Simulation summary

[r2SCAN molecular dynamics] pristine W(100), one impact of a neutral 25 eV He atom, incident along the normal, on a line that passes 0.70 Å from W at the top and 1.64 Å from W 1.5 Å below the top, slab at 0 K, at the moment of the greatest force on the projectile (remark: one trajectory, not a mean): force experienced by the projectile = 69.4 eV/Å, projectile–W nearest-neighbor distance = 1.09 Å, vertical distance of the projectile below the host's top atom (negative above it) = -0.75 Å, projectile kinetic energy = 9.89 eV
[r2SCAN molecular dynamics] clean Si(100) (p(2×2), buckled dimers), one impact of a neutral 35 eV Ar atom, normal incidence, aimed 0.1 Å from the topmost Si atom, impact parameters 0.10 Å to top-layer Si and 1.82 Å to Si lying 1.4 Å below the top, slab temperature 0 K, at maximum force on the projectile (remark: one trajectory, not a mean): force experienced by the projectile = 52.9 eV/Å, projectile–Si nearest-neighbor distance = 1.44 Å, vertical distance of the projectile below the host's top atom (negative above it) = -1.19 Å, projectile kinetic energy = 13.99 eV
[r2SCAN molecular dynamics] pristine Pt(111), one impact of a neutral 14.3 eV Xe atom, target at 0 K, bombarded at 45° to the normal, line of incidence 1.31 and 1.61 Å from two Pt atoms in the top surface plane, when the incident particle experiences the largest force (remark: one trajectory, not a mean): force experienced by the projectile = 17.2 eV/Å, projectile–Pt nearest-neighbor distance = 2.08 Å, vertical distance of the projectile below the host's top atom (negative above it) = -1.55 Å, projectile kinetic energy = 7.25 eV